| Crystal | System | Method | Average DOS within approximately ±0.2 eV of the Fermi level [states/eV per atom] | Mean Fermi velocity ⟨vF⟩ [10⁵ m/s] | Spin polarization near the Fermi level [%] | Largest on-site spin moment [μ_B] | Elastic strain energy [meV/atom] | Mean biaxial stress (tension positive) [GPa] | experiment |
|---|---|---|---|---|---|---|---|---|---|
| Heusler MnCo₂Ge | -1.5% biaxial strain parallel to (001) | MS-PBEl | 0.326 | 4.950 | 98.10 | 3.111 | 4.649 | -4.324 | unstrained MnCo2Ge (L21, Fm-3m): ordered moment 3.6 μB (for Mn) |